First-principles data

VO [P63/mmc] by r²SCAN+U -> formation energy per atom -2.09 eV atom⁻¹ [measured: VO (Fm-3m): formation enthalpy -100 kcal/mol, or -2.17 eV/atom (298 K)]
Sr₁₀Mn₇Re₈O₄₄ [#147] by r²SCAN+U -> formation energy per atom -2.41 eV atom⁻¹
NaPbBiCl₆ [#174] by r²SCAN+rVV10 -> formation energy per atom -1.43 eV atom⁻¹
Fe₄Cr₂O₉ [#9] by r²SCAN+U -> formation energy per atom -1.92 eV atom⁻¹